Calculations on Pt3SSe5 (P31m) with MACE-MPA-0+D3(BJ) (machine-learned potential) (remark: doubtful: it relaxed to a cell whose proportions differ from the given one's by over 8%) yield an enthalpy of formation of -0.40 eV per atom.
Calculations on La6Sn3O2 (I4/mmm) with HSE06 (remark: doubtful: it includes the strain energy of another functional's geometry) yield an enthalpy of formation of -1.67 eV per atom.
With mBEEF, we obtain for AgSbTe2 (Amm2, #38) an enthalpy of formation of -0.03 eV per atom. As measured, AgSbTe2 (Fm-3m) has a formation enthalpy of -0.115 eV/atom (298 K, EMF).
With LDA, we obtain for C16H10CdN4O2 (P-1) (remark: doubtful: it includes the strain energy of another functional's geometry) an enthalpy of formation of -0.11 eV per atom.